tetragonal Ag1 Cd2 Pt1 (P4/mmm, no. 123) by PBEsol → energy of formation -0.20 eV/atom
rhombohedral Al2 Ga1 N5 Sc2 (R3m, no. 160) by SevenNet-0+D3(BJ) (machine-learned potential) → lowest optical phonon at the zone centre (negative if imaginary) 105.5 cm⁻¹
trigonal Hf2 N3 Na1 (P3̄m1, no. 164) by evGW0@PBEsol → computed band gap 2.89 eV
Ti3N (R-3c) by GFN1-xTB (tight binding) → bulk modulus 184 GPa
hexagonal Cd2 Sc1 (P6/mmm, no. 191), with the lattice vectors of YCd₂ by LDA+SOC → density of states within about 0.2 eV of the Fermi level 0.902 states/eV per atom, mean Fermi velocity 4.240 10⁵ m/s
tetragonal Al2 W1 Zn1 (I4̄m2, no. 119) by PBEsol (remark: without LO-TO splitting) → top optical phonon 361 cm-1
rhombohedral Br6 Rb3 Y1 (R3̄, no. 148), with the lattice vectors of Rb₃ScBr₆ by r²SCAN (remark: without LO-TO splitting) → top optical phonon 198 cm-1
trigonal Ir3 Mg2 Sb1 (P3̄m1, no. 164) by PBEsol → energy of formation -0.27 eV/atom
tetragonal Al1 Li1 O4 Zn2 (I4̄2m, no. 121) by r2SCAN+D3(BJ)-ATM → hole mass (harmonic mean over directions) 1.067 m_e
tetragonal Bi1 Na1 O6 Ti2 (P4mm, no. 99) by vdW-DF3-opt1 → volume 12.2 Å³/atom
orthorhombic As1 Ba2 P1 Zn1 (Ima2, no. 46) by WC (remark: doubtful) → hole mass (harmonic mean over directions) 0.446 m_e
Mg2SrO3 (P-3m1) by HSE06 → computed smallest direct gap 5.149 eV